{"formula": "NbRu2Al intermetallic", "sg": "No. 225", "case": "(110)-oriented surface, 6.5 Å film", "xc": "GGA-PBEsol", "electron work function [eV]": 4.61}
{"formula": "rutile TiO2", "case": "(100)-oriented surface, 9.2 Å film", "xc": "HSEsol", "electron affinity (EA) [eV]": 4.84, "experimental value": "TiO2 (rutile, P42/mnm): electron affinity 4 eV"}
{"formula": "LiScS2 (lithium scandium sulfide)", "sg": "No. 166", "case": "O substitutional on S (O_S), 1 in 26", "xc": "GGA-PBEsol", "unit cell dimension a [Å]": 3.630, "unit-cell edge length c [Å]": 18.04, "average nearest-neighbor distance at the 6-coordinate dopant site [Å]": 2.583, "relative change in mean atomic volume [%]": -0.689}
{"formula": "ordered Sr0.5Ca0.5Zr0.5Ti0.5O3", "sg": "No. 82", "xc": "GGA-PBE", "highest Γ-point phonon frequency of the simulation cell [cm^-1]": 783.9}